The etch step (*Ge)Ge(OH)3 + HF(g) → *GeH + GeF(OH)3(g) (HF breaking the last Ge-Ge back bond; once the site has reacted with 2 H2O) on Ge(100)-(2×1), with one H on each dimer atom (1.28 nm² cell) was studied in rev-vdW-DF2//r²SCAN+rVV10 (remark: not checked against measurements), where its adsorption energy before reaction (negative if bound) equals -0.56 eV.

The band of the umbrella of CH3 bonded to three Mo (mixed with the antisymmetric deformation of CH3 bonded to three Mo; one mode per cell) at the reacting site after the step InMe3 → InMe2* + Me* on bare Mo(110) (1.1 nm² cell) was studied in rev-vdW-DF2 (remark: not checked against measurements; the product may have lower forms), where its infrared intensity (per cell, field normal to the surface) equals 8.0 km/mol.

A complex of a substitutional Ge impurity at the Zr site and a substitutional N impurity at the O site (Ge(Zr)–N(O)) in monoclinic ZrO2 [P2_1/c, monoclinic] (charge +1, on the O site with 3 Zr at 2.05 to 2.16 Å, atom: N with 1 O at 1.49 Å, 1 Ge at 1.88 Å and 2 Zr at 2.26 to 2.44 Å, part of the defect) was studied in PBEsol ΔSCF on r²SCAN geometries (remark: such values missed their lab check), where its core-level N 1s binding-energy shift (relative to N on O's site at charge -1) equals 3.31 eV.

A complex of H in an interstitial position and a missing Nb atom (H(i)–v(Nb)) in NbAl3 [I4/mmm, tetragonal] (Al3Ti-type structure) was studied in GGA-PBEsol (remark: not checked against measurements), where its formation energy relative to that of H's most stable site (extreme Al-rich limit, where a native defect costs no energy) equals 0.00 eV, its formation energy relative to that of H's most stable site (extreme Nb-rich limit, where a native defect costs no energy) equals 2.80 eV and its formation energy relative to that of H's most stable site (chemical potentials midway between their two extremes) equals 1.27 eV.

The band of the O-H stretch of weakly hydrogen-bonded OH bonded to Si (3 modes per cell) at the reacting site before the step O-H* + HfCl4 → O-HfCl3* + HCl on α-quartz SiO2(10-10) with 7.6 vicinal silanols per nm² (1.3 nm² cell) was studied in GGA-PBEsol, where its mean length of the stretching bonds equals 0.989 Å.

An O atom (neighbours Ga at 1.84 Å (which has 4 O), Ga at 1.86 Å (4 O), In at 2.13 Å (5 O); 2.41 Å from the defect) at an O vacancy (charge +2; the missing O was bonded to 2 In and 1 Ga; nearest metals Ga at 2.1 Å, In at 2.2 Å, In at 2.3 Å, In at 3.1 Å and Zn at 3.4 Å) in amorphous In-Ga-Zn-O (In:Ga:Zn = 3:1:1) was studied in r²SCAN (remark: not checked against measurements; a learned potential made the glass; without the cell's charged background, about 0.2 eV higher per unit of positive charge; with the core hole its sign may differ), where its initial-state O 1s binding-energy shift (relative to its element's mean in the defect-free film) equals 0.34 eV and its initial-state O 1s binding-energy shift (relative to the same atom without the defect) equals 0.68 eV.

Within r²SCAN, the recoil ejection of SiI from the surface of Si(100)(2×1) with H–Si–Si–H dimers after replacement of H by I to a coverage of 6.8 × 10¹⁴ atoms/cm² (center-of-mass impulse on SiI along the outward normal, with its Si atom 2.45 Å below the highest atom and 3 Si-Si bonds to the substrate, cell area 1.18 nm², T = 0 K) (remark: this method missed its lab check on differences between elements' cohesive energies) is found to have a frozen-atom removal energy (to take neutral SiI far away with every atom frozen) of 5.94 eV.

Within r²SCAN, vacancy-mediated migration of Li in AlSc [Pm-3m, cubic] (occupying the Sc lattice site, associated with a missing Sc atom) (remark: not checked against measurements; the whole cell distorts, so it may depend on the cell's size; an upper bound; activation energies built on it missed their lab check) is found to have a migration barrier (in all three dimensions) of 1.76 eV and a top of the highest hop in which the guest moves (above the lowest guest-vacancy pair) of 1.20 eV.